DFT results

amorphous InGaZnO4 quenched at 3 K/ps, O atom (neighbours Ga at 1.81 Å (which has 4 O), Zn at 1.88 Å (4 O), In at 2.10 Å (5 O); 3.72 Å from the defect) at an O vacancy holding one H (charge -1; as H on metal; the missing O was bonded to 2 In and 1 Zn; nearest metals Zn at 1.4 Å, Ga at 1.5 Å, In at 2.4 Å, Zn at 2.9 Å and Zn at 3.5 Å) | r²SCAN (remark: not checked against measurements; a learned potential made the glass; metals trap two of the electrons, and in HSE06 such forms are almost never as stable as charge +1; without the cell's charged background, about 0.2 eV higher per unit of positive charge; with the core hole its sign may differ) | initial-state oxygen 1s core-electron binding energy minus its mean value in the film without defects -0.66 eV | O 1s binding energy shift in the initial-state approximation, relative to the same atom without the defect -1.09 eV